2H-WSe2 (P63/mmc), vacancy of W next to interstitial H, 2H polytype, at the measured lattice, charge -1, atom: Se with 2 W at 2.48 Å, 2.6 Å from the defect; r2SCAN ΔSCF (remark: such values missed their lab check, which had only other elements; the ground state's spin is unsure); Se 3d BE shift vs. pristine crystal -1.35 eV; initial-state Se 3d binding-energy shift with respect to the pristine crystal -1.09 eV; core-hole screening component of the selenium 3d XPS chemical shift vs. the defect-free crystal -0.26 eV